r2SCAN with HSE06 band edges gives the Ni(Cu) defect in Cu3PSe2S2 [Pmn2_1, no. 31] (Wyck. 4b, frac. coords. 0.25 0.34 0.46) (remark: further charges may be stable) a (0/-1) charge transition level above the VBM of 1.20 eV and a (0/-1) charge transition level below the CBM of 0.38 eV.
r²SCAN gives a (0001) slab of LaRh3B2 [P6/mmm, no. 191] (outermost layer half a layer of Rh, subsurface LaB2) a surface energy γ of 1.65 J/m².